First-principles data

formula	symmetry	system	theory	remark	result
Ga6N2PAs3	No. 1	O_N (site 2 of 2), 1 in 4	hybrid DFT (HSE06)	-	near-Fermi-level density of states (DOS, window half-width ≈ 0.4 eV) 0.095 states/eV per atom
BaSrHfS4	No. 11	-	hybrid DFT (HSE06)	-	mean Hf–neighbor distance (4 nearest neighbors) 2.362 Å
Ca2LaTaN4	No. 31	P_N (site 3 of 3), 1 in 16	hybrid DFT (HSE06)	-	calculated largest gap near EF 3.015 eV; calculated HOMO-LUMO gap 3.015 eV
Ru2Rh3Pt4	C2/m	-	optB88-vdW	-	near-Fermi-level density of states (DOS, window half-width ≈ 0.2 eV) 1.275 states/eV per atom
BaSrPdAg	No. 216	(110) face, 13.5 Å film	DFT (PBEsol)	-	surface energy σ 0.50 J/m²
SnZrNb2S8	No. 156	Vac_Nb⁰ (site 1 of 2), 48-atom cell	HSE06+D3(BJ)	-	near-Fermi-level density of states (DOS, window half-width ≈ 0.4 eV) 0.233 states/eV per atom
CaCu6Si2	No. 123	Cu_Si⁰, 36-atom cell, from the pure elements	DFT (r2SCAN)	doubtful	energy of formation 1.05 eV
Ba2Pt4NiGe3	No. 115	Vac_Ge⁰ (5-fold site), 30-atom cell, from the pure elements	DFT (PBEsol)	-	energy of formation 1.83 eV